When fluorite-type PtSn2 (Fm-3m) is calculated with LDA, the formation energy from the elements is -0.50 eV atom⁻¹.
We ran LDA on As3SbSc4 (Cmmm, No. 65) and found that its formation energy from the elements is -1.33 eV atom⁻¹.
When Ag3Au2Sn (C2, No. 5) is calculated with HSE06, the formation energy from the elements is -0.06 eV atom⁻¹.
When GaInPd2 (Cmcm, No. 63) is calculated with PET-OMat-S (machine-learned potential), the formation energy from the elements is -0.51 eV atom⁻¹.
We ran rev-vdW-DF2 on GePb5Sn2 (R3m, No. 160) and found that its formation energy from the elements is 0.24 eV atom⁻¹.
When CdMg2S5Zn2 (R3m, No. 160) is calculated with SCAN (remark: doubtful: it includes the strain energy of another functional's geometry), the formation energy from the elements is -1.18 eV atom⁻¹.
When AlGa2N2Sb (Cm, No. 8) is calculated with PET-OMAD-S (machine-learned potential), the formation energy from the elements is -0.37 eV atom⁻¹.
We ran r2SCAN+SOC on Ga2Ir2MgZn (P-3m1, No. 164) and found that its formation energy from the elements is -0.36 eV atom⁻¹.
We ran HSE06 on BaAgCu (P-6m2) and found that its formation energy from the elements is -0.15 eV atom⁻¹.
When IrKTe2 (P63/mmc, No. 194) is calculated with SCAN (remark: doubtful: it includes the strain energy of another functional's geometry), the formation energy from the elements is -0.65 eV atom⁻¹.
When K2Na2Cu4TeSe3 (Cm) is calculated with PET-OMAD-S+D3(BJ) (machine-learned potential), the formation energy from the elements is -0.57 eV atom⁻¹.
We ran PBEsol on InZn2 (C2/m) and found that its formation energy from the elements is 0.11 eV atom⁻¹.